Calculated properties

bare GaN(10-10) surface, reaction Al (adatom) + Ga (top layer) → Al (top layer) + Ga (adatom) (an adatom's exchange into the top layer), cell cross-section 1.32 nm² parallel to the surface
functional: rev-vdW-DF2//r2SCAN+rVV10
remark: not checked against measurements
energy change of the reaction: -1.73 eV

pristine rutile TiO2(110), etch step HBr(g) → Br (on 1 Ti) + H (on 1 O) (HBr splitting its H-Br bond, starting over Ti and O), simulation cell with a 1.15 nm² cross-section parallel to the surface
functional: ωB97M-V//r2SCAN+rVV10
remark: not checked against measurements; sensitive to the slab's thickness
energy of reaction, separated reactants to product: -1.60 eV

elementary step SiHBr* + * → SiBr* + H* on Mo(321)
functional: rev-vdW-DF2
remark: not checked against measurements
ΔE_rxn (species adsorbed separately): 0.31 eV

elementary step AlHF* → AlH* + F* at the Al/Ni-terminated (110) surface of NiAl
functional: RPBE//rev-vdW-DF2
remark: this method puts whole depositions too far uphill
ΔE_rxn (species adsorbed separately): 0.84 eV

amorphous SiO2 with 4.1 OH per nm², reaction O-H* + SiMe2(C2H4CF3)(NMe2) → O-SiMe2(C2H4CF3)* + HNMe2 (SiMe2(C2H4CF3)(NMe2) = (dimethylamino)dimethyl(3,3,3-trifluoropropyl)silane), 1.45 nm² cell
functional: optB88-vdW//r2SCAN+rVV10
remark: not checked against measurements; one patch of a glass that a learned potential made; the slab has a lower form
reaction energy from the separated reactants to the adsorbed products: -1.83 eV
reaction energy from the separated reactants to the separated products: -1.25 eV
reaction energy for desorption of the gaseous product: 0.58 eV

bare TiN(100) surface, reaction iPrOH → C3H7O* + H* (by C-H scission, with the H going to the surface's N; iPrOH = isopropanol), cell footprint 1.16 nm²
functional: optB88-vdW//r2SCAN+rVV10
remark: not checked against measurements; its electronic state is in doubt
reaction energy from the separated reactants to the adsorbed products: 0.24 eV

AlBr2* → AlBr* + Br* on the Al-terminated Al3Ti(110) surface
functional: RPBE//rev-vdW-DF2
remark: this method puts whole depositions too far uphill
ΔE_rxn (species adsorbed separately): 0.24 eV

amorphous Si3N4 surface with 4.3 NH2 nm⁻² and 4.3 NH nm⁻², reaction benzotriazole → C6H4N3* + H* (by N-H scission, opening one of the surface's Si-N bonds), cell footprint 1.16 nm²
functional: optB88-vdW//r2SCAN+rVV10
remark: not checked against measurements; its edge-sharing tetrahedra may be unusually reactive; one patch of a glass that a learned potential made; the slab has a lower form
reaction energy from the separated reactants to the adsorbed products: -0.88 eV

surface step NiCl2* + SiI3* → NiCl* + SiClI3* on the silicon-terminated (111) face of NiSi2
functional: optB88-vdW//rev-vdW-DF2
remark: this method puts whole depositions too far uphill
ΔE_rxn (species adsorbed separately): 0.42 eV

Si(100)-(2×1), with one H on each dimer atom, reaction aniline → NHPh* + H* (by N-H scission, opening one of the surface's Si-Si bonds), 1.18 nm² cell
functional: HSE06-D3(BJ)//r2SCAN+rVV10
remark: not checked against measurements
reaction energy from the separated reactants to the adsorbed products: -0.64 eV

Al(N(CH3)2)3F* → Al(N(CH3)2)3* + F* on the Al/Rh-terminated RhAl(110) surface
functional: r2SCAN+rVV10//rev-vdW-DF2
remark: this method puts whole depositions too far uphill
ΔE_rxn (species adsorbed separately): 0.59 eV

W (110), bare, reaction [C5H4N]* + Mo(CO)6 → [C5H4N]Mo(CO)5* + CO at a full inhibitor layer of pyridine (bound by pyridine → C5H4N* + ½ H2; 4.7 per nm²), cell footprint 1.48 nm²
functional: r2SCAN+rVV10
remark: not checked against measurements
reaction energy from the separated reactants to the adsorbed products: 1.56 eV
reaction energy from the separated reactants to the separated products: 1.68 eV

the reaction CH3CO* → CH3C* + O* on Rh(111)
functional: r2SCAN+rVV10//rev-vdW-DF2
remark: not checked against measurements; the slab's lower magnetic state isn't used
ΔE_rxn (species adsorbed separately): -0.46 eV

C2* decomposition to 2 C* over iridium (111)
functional: optB88-vdW//rev-vdW-DF2
remark: not checked against measurements
ΔE_rxn (species adsorbed separately): -0.92 eV

organosilicate glass (SiCOH) with CH2 as a quarter of its bridges (modelled as Si32C16O48H32), reaction Si-C + NH3 → Si-NH2 + H-C of one molecule with one Si-C bond, at one 1.84 Å bond picked for a low product, with the attacked Si bonded to 3 O and 1 C, and the leaving C to 2 H and 2 Si at angles of 106°, 111° and 117° to the bond
functional: PBE0-D3(BJ) on r2SCAN+rVV10 geometries
remark: the same calculation in r2SCAN+rVV10 missed its lab check on reaction energies; the glass is a bond-switching model
reaction energy relative to the gas-phase molecule and the pristine glass (negative = exothermic): -0.67 eV

reaction hfac* → CHC(CF3)O* + CF3CO* on Ru(0001), hfac: hexafluoroacetylacetonate
functional: RPBE//rev-vdW-DF2
remark: not checked against measurements
ΔE_rxn (species adsorbed separately): -0.23 eV

Al(C2H5)I* -> Al(C2H5)* + I* on γ-TiAl(110) with Al termination
functional: r2SCAN+rVV10//rev-vdW-DF2
remark: this method puts whole depositions too far uphill; the slab's lower magnetic state isn't used
ΔE_rxn (species adsorbed separately): 0.03 eV

reaction Si(CH3)(N(C(CH3)(NCH(CH3)2))(CH(CH3)2))* → iPr-amd* + SiCH3* on Cu(111), iPr-amd: N,N'-diisopropylacetamidinate
functional: r2SCAN+rVV10//rev-vdW-DF2
remark: not checked against measurements
ΔE_rxn (species adsorbed separately): 0.10 eV

the reaction SiHN(C(CH3)(NCH(CH3)2))(CH(CH3)2)* → SiN(C(CH3)(NCH(CH3)2))(CH(CH3)2)* + H* on Co/Si-terminated CoSi2(110)
functional: RPBE//rev-vdW-DF2
remark: not checked against measurements
ΔE_rxn (species adsorbed separately): -1.01 eV

otherwise unpassivated Si(001)-(2×1), reaction Cl* + H* → HCl(g) (recombinative desorption) at facing atoms of two dimer rows (Ge-Cl and Ge-H), cell cross-section 2.36 nm² parallel to the surface
functional: RPBE//r2SCAN+rVV10
remark: not checked against measurements; a state with two lone dangling bonds may have a lower, spin-polarized form
ΔE_rxn (separated products): 0.96 eV
ΔE_rxn (adsorbed products, before desorption): 0.94 eV
energy cost of desorbing the gaseous product from the surface: 0.03 eV

reaction Al(N(CH3)2)3* → Al(N(CH3)2)2* + N(CH3)2* on Al-terminated Al3Ta(110)
functional: RPBE//rev-vdW-DF2
remark: this method puts whole depositions too far uphill
ΔE_rxn (species adsorbed separately): -0.27 eV

elementary step Ta(NH)F2* → Ta(HF)NF* on the N termination of ε-TaN(10-11)
functional: RPBE//rev-vdW-DF2
remark: this method puts whole depositions too far uphill
ΔE_rxn (species adsorbed separately): 1.73 eV

conversion of adsorbed Si3H8 and adsorbed chlorine into adsorbed SiH3SiH2SiH2 and adsorbed HCl on Ni/Si-terminated NiSi(111)
functional: rev-vdW-DF2
remark: not checked against measurements
ΔE_rxn (species adsorbed separately): 0.66 eV

reaction Co(tmeda)(C2H5)Cl* → Co(tmeda)Cl* + C2H5* on Al/Co-terminated CoAl(110), tmeda: tetramethylethylenediamine
functional: rev-vdW-DF2
remark: this method puts whole depositions too far uphill; the program warned about an electronic state
ΔE_rxn (species adsorbed separately): -0.96 eV

the reaction chd* → cyclo[CH2CHCHCHCHCH]* + H* on Si-terminated Mo3Si(110), chd: 1,3-cyclohexadiene
functional: r2SCAN+rVV10//rev-vdW-DF2
remark: not checked against measurements
ΔE_rxn (species adsorbed separately): 0.11 eV

a-WO3 surface (4.1 OH nm⁻²) representing the native oxide of tungsten, reaction HfCp(OMe)3 → Hf(C5H5)(OMe)2* + OMe* (HfCp(OMe)3 = (cyclopentadienyl)trimethoxohafnium), cell footprint 1.46 nm²
functional: r2SCAN+rVV10
remark: not checked against measurements; one patch of a glass that a learned potential made; other bonds change too
reaction energy from the separated reactants to the adsorbed products: -1.75 eV

(2×1) Ge(100) with one hydrogen atom chemisorbed on each atom of the surface dimers, etch step (*Ge)GeF3 + HF(g) + HF(g) → *GeH + GeF4(g) + HF(g) (HF breaking the last Ge-Ge back bond, with a second HF as the proton's relay; once the site has reacted with 2 HF), computational cell spanning 1.28 nm² in the surface plane
functional: r2SCAN+rVV10
remark: not checked against measurements; may include the relief of strain in an etched pit; other bonds change too
reaction energy from separated reactants to separated products: 1.62 eV

elementary step CH3NHCH2CH* + * → CH3NHCH2C* + H* on Ni(111)
functional: r2SCAN+rVV10//rev-vdW-DF2
remark: not checked against measurements
ΔE_rxn (species adsorbed separately): -0.08 eV

the reaction Mo(CO)* → Mo* + CO* on Si-terminated tetragonal MoSi2(112)
functional: rev-vdW-DF2
remark: this method puts whole depositions too far uphill
ΔE_rxn (species adsorbed separately): 1.21 eV

(01-12)-oriented InF3 surface, ligand transfer F* + Hhfac → hfac* + HF, which hands hfac to a top In atom (originally bonded to 6 F), simulation cell with a 1.17 nm² cross-section parallel to the surface
functional: HSE06-D3(BJ)//r2SCAN+rVV10
remark: not checked against measurements; the product has a lower form
reaction energy from the separated reactants to the separated products: 0.54 eV
desorption energy of the gaseous reaction product: 1.06 eV

disordered RuO2 on Ru(0001) with an OH density of 3.8 nm⁻² (ruthenium native-oxide model), reaction O-H* + SiMe3(NMe2) → O-SiMe3* + HNMe2 (SiMe3(NMe2) = (dimethylamino)trimethylsilane), cell footprint 1.57 nm²
functional: optB88-vdW//r2SCAN+rVV10
remark: not checked against measurements; its electronic state is in doubt; one patch of a glass that a learned potential made; other bonds change too
reaction energy from the separated reactants to the adsorbed products: -2.38 eV
reaction energy from the separated reactants to the separated products: -0.87 eV
reaction energy for desorption of the gaseous product: 1.51 eV

elementary step AlH(CH3)* + * → AlH* + CH3* on Al-terminated RuAl(100)
functional: r2SCAN+rVV10//rev-vdW-DF2
remark: this method puts whole depositions too far uphill
ΔE_rxn (species adsorbed separately): 0.44 eV